{"formula": "hexagonal BN", "case": "N_B–v_B, measured cell parameters, net charge 0, electron spin 1/2, defect symmetry close to Cs", "xc": "PBEsol on HSE06 geometries", "integrated spin density summed over all B sites [electrons]": 0.04, "integrated spin density summed over all N sites [electrons]": 0.96}
{"formula": "HfSiO4", "sg": "I41/amd", "case": "B on Si's site next to F on O's site, charge -1, spin 1/2, about Cs symmetry", "xc": "r²SCAN on HSE06 geometries", "remark": "this charge is never the stable one", "integrated spin density summed over all B sites [electrons]": 0.40, "integrated spin density summed over all F sites [electrons]": 0.00, "integrated spin density summed over all Hf sites [electrons]": 0.12, "integrated spin density summed over all O sites [electrons]": 0.33, "integrated spin density summed over all Si sites [electrons]": 0.15}
{"formula": "C", "sg": "Fd-3m", "case": "B_C–Si_C, 0 charge state, S = 1/2, near-C3v symmetry", "xc": "r²SCAN on HSE06 geometries", "integrated spin density summed over all B sites [electrons]": 0.29, "integrated spin density summed over all C sites [electrons]": 0.54, "integrated spin density summed over all Si sites [electrons]": 0.17}
{"formula": "4H-SiC", "case": "B_Si–Cl_C, 4H, charge state +1, S = 1/2, hexagonal C and quasi-cubic Si sites, approximately C1 symmetry", "xc": "HSE06", "integrated spin density summed over all B sites [electrons]": 0.02, "integrated spin density summed over all C sites [electrons]": 0.27, "integrated spin density summed over all Cl sites [electrons]": 0.02, "integrated spin density summed over all Si sites [electrons]": 0.69}